Task: estimate the PBEsol on r2SCAN geometries result for Zr solute in AlNi (space group Pm-3m, no. 221) (chemical potentials bounded by the elemental phases or spontaneous vacancy formation, competing compounds not considered) (remark: the same calculation in r2SCAN missed its lab check; this route is in doubt).
Answer: equilibrium activation energy of diffusion by Ni vacancies, from its most stable site (Ni-rich) 6.61 eV, equilibrium activation energy of diffusion by Al vacancies, from its most stable site (Ni-rich) 2.55 eV, equilibrium activation energy of diffusion by Ni vacancies, from its most stable site (Al-rich) 3.25 eV and equilibrium activation energy of diffusion by Al vacancies, from its most stable site (Al-rich) 3.66 eV

Task: estimate the RPBE on r2SCAN geometries result for dissolved Mo in NiSi (space group Pnma) (rich limits set by the pure elements or spontaneous vacancies, ignoring other compounds) (remark: the same calculation in r2SCAN missed its lab check).
Answer: equilibrium activation energy of diffusion by Ni vacancies, from its most stable site (Ni-rich) 3.74 eV and equilibrium activation energy of diffusion by Ni vacancies, from its most stable site (Si-rich) 2.82 eV